{"formula": "parallel bilayer of CdI2-type ZnBr2 on GaSe in AbbA BcA stacking", "case": "sites lettered from the bottom, anions in capitals, strained to a common lattice", "xc": "r2SCAN+rVV10", "remark": "not checked against measurements; rough, as the fitted sliding curve is poor", "interlayer shear mode of rigid layers [cm-1]": 12.9}